Calculated properties

diamond (C), substitutional tungsten atom (W$_{C}$), charge state +1, 1 unpaired electron, free-carrier scattering neglected, defect concentration 1 × 10²⁰ cm⁻³ by HSE06 (partly with r2SCAN force constants) + T-matrix and Boltzmann transport (remark: the same calculation in r2SCAN missed its lab check on dopants that give free carriers; leaves out scattering by the defect's spin or reorientation; rough, as its electronic state depends on the k-points; the force constants are rough) => average phonon-defect scattering rate at 4 THz due to the mass difference only 24 ns⁻¹, average phonon-defect scattering rate at 6 THz due to the mass difference only 1300 ns⁻¹, average phonon-defect scattering rate at 8 THz due to the mass difference only 270 ns⁻¹, average phonon-defect scattering rate at 12 THz due to the mass difference only 78 ns⁻¹, average phonon-defect scattering rate at 16 THz due to the mass difference only 55 ns⁻¹, average phonon-defect scattering rate at 24 THz due to the mass difference only 75 ns⁻¹
ZnInGaO4 [R3m], Li on In's site, ordered model, charge -2, no free-carrier scattering, 1e20 defects/cm³ by r2SCAN + T-matrix and Boltzmann transport (remark: this method missed its lab check on dopants that give free carriers; the real, disordered material conducts heat much less well; rough, as an atom is too loosely held to be harmonic) => average phonon-defect scattering rate at 0.5 THz due to the mass difference only 0.013 ns⁻¹, average phonon-defect scattering rate at 1 THz due to the mass difference only 0.19 ns⁻¹, average phonon-defect scattering rate at 1.5 THz due to the mass difference only 0.91 ns⁻¹, average phonon-defect scattering rate at 2 THz due to the mass difference only 1.9 ns⁻¹, average phonon-defect scattering rate at 3 THz due to the mass difference only 13 ns⁻¹, average phonon-defect scattering rate at 4 THz due to the mass difference only 32 ns⁻¹
3C-SiC, lanthanum-on-silicon substitution (La$_{Si}$), charge 0, 1 unpaired e⁻, defect conc. 1E20/cm³ by PBEsol (partly with r2SCAN force constants) + T-matrix and Boltzmann transport (remark: the same calculation in r2SCAN missed its lab check; leaves out scattering by the defect's spin or reorientation; from a small supercell, whose images affect the defect strongly; sensitive to a small gap between the defect's levels) => average phonon-defect scattering rate at 2 THz due to the mass difference only 1.7 ns⁻¹, average phonon-defect scattering rate at 3 THz due to the mass difference only 16 ns⁻¹, average phonon-defect scattering rate at 4 THz due to the mass difference only 190 ns⁻¹, average phonon-defect scattering rate at 6 THz due to the mass difference only 170 ns⁻¹, average phonon-defect scattering rate at 8 THz due to the mass difference only 70 ns⁻¹, average phonon-defect scattering rate at 12 THz due to the mass difference only 65 ns⁻¹
tetragonal GeO$_{2}$, nitrogen-on-oxygen substitution (N$_{O}$), charge 0, 1 unpaired e⁻, defect conc. 1E20/cm³ by HSE06 (partly with r2SCAN force constants) + T-matrix and Boltzmann transport (remark: the same calculation in r2SCAN missed its lab check; leaves out scattering by the defect's spin or reorientation) => average phonon-defect scattering rate at 1.5 THz due to the mass difference only 0.00011 ns⁻¹, average phonon-defect scattering rate at 2 THz due to the mass difference only 0.00034 ns⁻¹, average phonon-defect scattering rate at 3 THz due to the mass difference only 0.0016 ns⁻¹, average phonon-defect scattering rate at 4 THz due to the mass difference only 0.0043 ns⁻¹, average phonon-defect scattering rate at 6 THz due to the mass difference only 0.027 ns⁻¹, average phonon-defect scattering rate at 8 THz due to the mass difference only 0.21 ns⁻¹
gallium phosphide GaP, zinc-on-gallium substitution (Zn$_{Ga}$), [defect] = 1×10²⁰ cm⁻³, q = -1, ignoring scattering from mobile carriers by HSE06 (partly with r2SCAN force constants) + T-matrix and Boltzmann transport (remark: the same calculation in r2SCAN missed its lab check on dopants that give free carriers) => average phonon-defect scattering rate at 0.5 THz due to the mass difference only 3.4e-05 ns⁻¹, average phonon-defect scattering rate at 1 THz due to the mass difference only 0.00062 ns⁻¹, average phonon-defect scattering rate at 1.5 THz due to the mass difference only 0.0039 ns⁻¹, average phonon-defect scattering rate at 2 THz due to the mass difference only 0.018 ns⁻¹, average phonon-defect scattering rate at 3 THz due to the mass difference only 0.31 ns⁻¹
aluminum arsenide AlAs, ruthenium-on-aluminum substitution (Ru$_{Al}$), [defect] = 1×10²⁰ cm⁻³, q = +1, ignoring scattering from mobile carriers by HSE06 (partly with r2SCAN force constants) + T-matrix and Boltzmann transport (remark: the same calculation in r2SCAN missed its lab check on dopants that give free carriers) => average phonon-defect scattering rate at 0.5 THz due to the mass difference only 0.016 ns⁻¹, average phonon-defect scattering rate at 1 THz due to the mass difference only 0.34 ns⁻¹, average phonon-defect scattering rate at 1.5 THz due to the mass difference only 2.9 ns⁻¹, average phonon-defect scattering rate at 2 THz due to the mass difference only 26 ns⁻¹, average phonon-defect scattering rate at 3 THz due to the mass difference only 39 ns⁻¹, average phonon-defect scattering rate at 4 THz due to the mass difference only 25 ns⁻¹
aluminum antimonide AlSb, carbon-on-aluminum substitution (C$_{Al}$), [defect] = 1×10²⁰ cm⁻³, q = +1, ignoring scattering from mobile carriers by r2SCAN + T-matrix and Boltzmann transport (remark: this method missed its lab check on dopants that give free carriers) => average phonon-defect scattering rate at 0.5 THz due to the mass difference only 0.0010 ns⁻¹, average phonon-defect scattering rate at 1 THz due to the mass difference only 0.019 ns⁻¹, average phonon-defect scattering rate at 1.5 THz due to the mass difference only 0.18 ns⁻¹, average phonon-defect scattering rate at 2 THz due to the mass difference only 0.98 ns⁻¹, average phonon-defect scattering rate at 3 THz due to the mass difference only 1.6 ns⁻¹
zinc oxide ZnO, zirconium-on-zinc substitution (Zr$_{Zn}$), [defect] = 1×10²⁰ cm⁻³, q = +2, ignoring scattering from mobile carriers by HSE06 (partly with r2SCAN force constants) + T-matrix and Boltzmann transport (remark: the same calculation in r2SCAN missed its lab check on dopants that give free carriers; the change in the bonds probably reaches beyond the atoms calculated; the longest shear waves are probably too slow) => average phonon-defect scattering rate at 0.5 THz due to the mass difference only 0.0017 ns⁻¹, average phonon-defect scattering rate at 1 THz due to the mass difference only 0.028 ns⁻¹
magnesium oxide MgO, hafnium-on-magnesium substitution (Hf$_{Mg}$), [defect] = 1×10²⁰ cm⁻³, q = +2, ignoring scattering from mobile carriers by HSE06 (partly with r2SCAN force constants) + T-matrix and Boltzmann transport (remark: the same calculation in r2SCAN missed its lab check on dopants that give free carriers) => average phonon-defect scattering rate at 2 THz due to the mass difference only 8.8 ns⁻¹, average phonon-defect scattering rate at 3 THz due to the mass difference only 340 ns⁻¹, average phonon-defect scattering rate at 4 THz due to the mass difference only 230 ns⁻¹, average phonon-defect scattering rate at 6 THz due to the mass difference only 48 ns⁻¹, average phonon-defect scattering rate at 8 THz due to the mass difference only 27 ns⁻¹, average phonon-defect scattering rate at 12 THz due to the mass difference only 22 ns⁻¹
cubic In$_{2}$O$_{3}$, antimony-on-indium substitution (Sb$_{In}$), In site with S$_{6}$ symmetry, charge state +2, free-carrier scattering neglected, defect concentration 1 × 10²⁰ cm⁻³ by HSE06 (partly with r2SCAN force constants) + T-matrix and Boltzmann transport (remark: the same calculation in r2SCAN missed its lab check on dopants that give free carriers) => average phonon-defect scattering rate at 0.5 THz due to the mass difference only 5.4e-05 ns⁻¹, average phonon-defect scattering rate at 1 THz due to the mass difference only 0.00089 ns⁻¹, average phonon-defect scattering rate at 1.5 THz due to the mass difference only 0.0050 ns⁻¹, average phonon-defect scattering rate at 2 THz due to the mass difference only 0.020 ns⁻¹, average phonon-defect scattering rate at 3 THz due to the mass difference only 0.37 ns⁻¹, average phonon-defect scattering rate at 4 THz due to the mass difference only 0.34 ns⁻¹
Si, substitutional cobalt atom (Co$_{Si}$), [defect] = 1×10²⁰ cm⁻³, q = -1, ignoring scattering from mobile carriers by r2SCAN + T-matrix and Boltzmann transport (remark: this method missed its lab check on dopants that give free carriers; rough, as its electronic state depends on the k-points; its structure depends on the supercell's size) => average phonon-defect scattering rate at 1 THz due to the mass difference only 0.034 ns⁻¹, average phonon-defect scattering rate at 1.5 THz due to the mass difference only 0.20 ns⁻¹, average phonon-defect scattering rate at 2 THz due to the mass difference only 0.78 ns⁻¹, average phonon-defect scattering rate at 3 THz due to the mass difference only 11 ns⁻¹, average phonon-defect scattering rate at 4 THz due to the mass difference only 51 ns⁻¹, average phonon-defect scattering rate at 6 THz due to the mass difference only 27 ns⁻¹
indium phosphide InP, fluorine-on-phosphorus substitution (F$_{P}$), neutral, off-site F, vacancy–interstitial-like, defect concentration 1×10²⁰ cm⁻³ by PBEsol (partly with r2SCAN force constants) + T-matrix and Boltzmann transport (remark: the same calculation in r2SCAN missed its lab check; rough, as an atom is too loosely held to be harmonic) => average phonon-defect scattering rate at 0.5 THz due to the mass difference only 0.00064 ns⁻¹, average phonon-defect scattering rate at 1 THz due to the mass difference only 0.013 ns⁻¹, average phonon-defect scattering rate at 1.5 THz due to the mass difference only 0.14 ns⁻¹, average phonon-defect scattering rate at 2 THz due to the mass difference only 0.53 ns⁻¹, average phonon-defect scattering rate at 3 THz due to the mass difference only 0.071 ns⁻¹